Computed values

- regular Al-O bond near the interface of Al2O3 on Ga-terminated GaAs(001), 1.2 Å into the amorphous Al2O3 from interface 1, the upper cation-terminated (001) face of GaAs against Al2O3, total charge 0, reaction: Al-O + HF → Al-F + H-O: HISS (remark: one path at one site in one model; the bonds that change differ from those named; may include a change elsewhere in the stack; not checked against measurements) reverse barrier 1.78 eV